Compound	System	Theory	Remark	Most stable defect charge state with the Fermi energy at the amorphous InGaZn₄O₇ valence-band edge [e]	Stable charge state with the Fermi level at the conduction band minimum of a-InGaZn₄O₇ [e]
O vacancy with added S near the amorphous Al₂O₃/amorphous InGaZn₄O₇ interface	depth in a-Al₂O₃ = 0.1 Å, relative to interface 1	r2SCAN	one site in one model; shallow levels aren't counted; the defect moves or rebonds away from this site; includes a wider rearrangement of the stack; a charge that is stable in HSE06 wasn't tried in r2SCAN; its depth differs with its charge	2	0.00
substitutional N on an O site with added H near the amorphous HfO₂/amorphous InGaZn₄O₇ interface	depth in a-InGaZn₄O₇ = 0.5 Å, relative to interface 1	TASK	one site in one model; shallow levels aren't counted; the passivant doesn't stay bonded at the defect; a nearby site is lower; a lower state of another sort isn't counted; includes a wider rearrangement of the stack; its depth differs with its charge	4	0.00